First-principles data

[AM05] tetragonal SrNb2Ir2 (space group #139): DOS within ~0.2 eV of E_F = 0.489 states/eV per atom